Computed values

compound  symmetry  case  measured  theory  remark  specific surface energy [J/m²]
θ-TaN  P-6m2  (11-20) surface, 8.9 Å film  -  WC  doubtful: it includes the strain energy of another functional's geometry  3.57
(0001)-oriented Ti₃Se₄ surface  P6₃/m, No. 176  3.6 Å film  -  PET-OMat-S (machine-learned potential)  -  0.40
(0001)-oriented ilmenite-type ZnSnO₃ surface  -  14.3 Å film  -  SevenNet-0 (machine-learned potential)  -  0.32
(101̄0)-oriented wurtzite AlSb surface  -  11.3 Å film  -  LDA  doubtful: it includes the strain energy of another functional's geometry  0.63
(100)-oriented NbMo surface  P2/m, No. 10  9.3 Å film  -  MACE-MPA-0 (machine-learned potential)  -  2.91
(010)-oriented Ti₄CN₃ surface  C2/m, No. 12  7.5 Å film  -  r2SCAN  doubtful: it includes the strain energy of another functional's geometry  3.20
(010)-oriented CdAl₂SnSb₄ surface  Cm, No. 8  6.7 Å film  -  PBEsol  -  0.52
(112̄0)-oriented LuScPt₂Bi₂ surface  R3m, No. 160  7.0 Å film  -  PBE  -  1.00
(001)-oriented B1 PbSe surface  -  18.6 Å film  -  PBE  -  0.16
(112̄0)-oriented Ni₂AsBi surface  P6̄m2, No. 187  3.8 Å film  -  PBE  -  0.44
(111)-oriented fcc Au surface  -  16.5 Å film  Au (Fm-3m): mean surface energy 1.41 J/m² (at melting point, in vacuum, zero creep)  EAM (force field)  -  1.20
(100)-oriented CaNiGeH surface  P4/nmm, No. 129  5.9 Å film  -  PET-OMat-S (machine-learned potential)  -  0.93
(112̄0)-oriented ordered In₀.₂₅Ga₀.₅Al₀.₂₅As surface  R3m, No. 160  4.1 Å film  -  AM05  doubtful: it includes the strain energy of another functional's geometry  0.48
(110)-oriented RuNiAl₂ surface  P4/mmm, No. 123  8.4 Å film  -  SevenNet-l3i5 (machine-learned potential)  -  1.76
(010)-oriented IrNiSi₂ surface  Pmc2₁, No. 26  17.9 Å film  -  r2SCAN  -  2.86
(100)-oriented Fe₂PtPd surface  I4/mmm, No. 139  7.6 Å film  -  PBEsol  -  2.34